Simulation summary

At the rVV10 level, a sheet of Bi2Sb2SeTe5 in Pm (1 layer) (remark: doubtful) shows an E<sub>vac</sub> − E<sub>VBM</sub> of 5.25 eV.
At the r²SCAN level, the (110) surface of CaMgGe in F-43m (4.8 Å film) shows an E<sub>vac</sub> − E<sub>VBM</sub> of 3.31 eV.